First-principles data

With r2SCAN, we obtain for CaAu₁₂ intermetallic (space group I4/mmm) an average Bader charge of Ca of 1.55 e and an average Bader charge of Au of -0.13 e.

With r2SCAN, we obtain for ScTiCuZn intermetallic (space group F-43m) an average Bader charge of Sc of 1.48 e, an average Bader charge of Ti of 1.05 e, an average Bader charge of Cu of -1.32 e and an average Bader charge of Zn of -1.20 e.

Calculations on BaF₆KLiZn (space group F-43m) with r2SCAN yield an average Bader charge of K of 0.89 e, an average Bader charge of Li of 0.92 e, an average Bader charge of Ba of 1.73 e, an average Bader charge of Zn of 1.48 e and an average Bader charge of F of -0.84 e.

Calculations on cobalt copper antimonide (CoCuSb₂) (space group P-3m1) with r2SCAN yield an average Bader charge of Co of -0.24 e, an average Bader charge of Cu of 0.02 e and an average Bader charge of Sb of 0.11 e.

With r2SCAN, we obtain for CaPd₂ intermetallic (space group P6₃/mmc) an average Bader charge of Ca of 1.37 e and an average Bader charge of Pd of -0.69 e.

With r²SCAN+rVV10, we obtain for thallium tin bromide (TlSnBr₅) (space group C2/c) an average Bader charge of Tl of 0.73 e, an average Bader charge of Sn of 1.78 e and an average Bader charge of Br of -0.50 e.

Calculations on iron ruthenium silicide (FeRu₃Si₂) (space group P4/mmm) with r2SCAN yield an average Bader charge of Fe of 0.61 e, an average Bader charge of Ru of -0.74 e and an average Bader charge of Si of 0.81 e.

With r2SCAN, we obtain for perovskite F₃PdRb an average Bader charge of Rb of 0.91 e, an average Bader charge of Pd of 1.28 e and an average Bader charge of F of -0.73 e.

With r2SCAN, we obtain for FePt₅Cu₂ intermetallic (space group I4/mmm) an average Bader charge of Fe of 1.05 e, an average Bader charge of Pt of -0.36 e and an average Bader charge of Cu of 0.37 e.

With r2SCAN, we obtain for La2MgGa2 (space group P4/mbm) an average Bader charge of La of 1.22 e, an average Bader charge of Mg of 0.81 e and an average Bader charge of Ga of -1.63 e.

Calculations on Rh₄ZnIn₃ intermetallic (space group P4/mmm) with r2SCAN yield an average Bader charge of Rh of -0.64 e, an average Bader charge of Zn of 0.45 e and an average Bader charge of In of 0.70 e.

Calculations on potassium rhodium phosphide (KRhP) (space group P4/nmm) with r²SCAN+rVV10 yield an average Bader charge of K of 0.60 e, an average Bader charge of Rh of -0.15 e and an average Bader charge of P of -0.41 e.

Calculations on sodium thallium neptunium bromide (Na₂TlNpBr₆) (space group R3) with r²SCAN+U yield an average Bader charge of Na of 0.88 e, an average Bader charge of Tl of 0.72 e, an average Bader charge of Np of 2.00 e and an average Bader charge of Br of -0.75 e.

With r²SCAN+U, we obtain for Mn₂O₁₂P₃ (space group R-3) an average Bader charge of Mn of 2.17 e, an average Bader charge of P of 3.90 e and an average Bader charge of O of -1.34 e.

With r2SCAN, we obtain for Zr₄FeRh₃ intermetallic (space group P4/mmm) an average Bader charge of Zr of 1.48 e, an average Bader charge of Fe of -1.19 e and an average Bader charge of Rh of -1.57 e.

With r2SCAN, we obtain for vanadium iron silicide (V₁₂FeSi₃) (space group Pmmm) an average Bader charge of V of 0.49 e, an average Bader charge of Fe of -1.40 e and an average Bader charge of Si of -1.48 e.